Simulation summary

r2SCAN on r2SCAN+rVV10 geometries run on pristine monoclinic HfO2(001), surface Hf atom (bonded to 4 O, and to Cl of the adsorbate; 0.8 Å below the adsorbate-free surface's top heavy atom) beside reacted HCl (split into Cl (on Hf) and H (on O)), adsorbate coverage of 0.95 per nm² (remark: the surface is metastable, as it has a lower form; other products may be lower) finished: ground-state Bader charge of Hf = 2.51 e, net Bader charge of the core-ionized hafnium atom, core-hole charge included = 2.64 e
r2SCAN on r2SCAN+rVV10 geometries run on α-cristobalite SiO2(101) with 4.9 Q³ silanols/nm², Hf atom (in C9H21HfO3; bonded to 3 O, and to 2 O of the surface) of the adsorbed product of the step O-H* + Hf(OiPr)4 → O-Hf(OiPr)3* + iPrOH, adsorbate coverage of 0.61 per nm² (remark: the product may have lower forms) finished: ground-state Bader charge of Hf = 2.58 e, net Bader charge of the core-ionized hafnium atom, core-hole charge included = 2.73 e, number of electrons gained by the adsorbate on core-hole formation from Bader analysis, which overestimates the charge transfer = 0.26
r2SCAN meta-GGA run on Hf_Ta in a-Ta4N5, averaged over the different sites (remark: a learned potential made the glass) finished: Hf Bader charge = 2.11 e, Bader region volume of the Hf atom = 11.7 Å^3, μ(Hf) = 0.0 μB, nearest-neighbor distance of Hf = 2.10 Å
r2SCAN meta-GGA run on zircon-type HfSiO4, substitutional N impurity at the O site, charge -1, atom: Hf with 1 N at 2.02 Å and 7 O at 2.13 to 2.33 Å, 2.0 Å from the defect finished: ground-state Bader charge of Hf = 2.66 e, defect-induced change in the Bader charge on hafnium = -0.08 e